Formula; System; Theory; Remark; Transition level above valence band of In0.5Ga0.5As (+4/+2) [eV]; Transition level above valence band of In0.5Ga0.5As (+2/0) [eV]; Transition level above valence band of In0.5Ga0.5As (+1/0) [eV]
an As vacancy with added H near the interface of Al2O3 on cation-terminated In0.5Ga0.5As(001); 2.0 Å into the In0.5Ga0.5As from interface 1, the upper cation-terminated (001) face of In0.5Ga0.5As against Al2O3; TASK; "one site in one model; one charge is only metastable; the passivant doesn't stay bonded at the defect; includes a wider rearrangement of the stack; its depth differs with its charge; the same calculation in HSE06 missed its lab check"; -0.56; -0.16; -0.62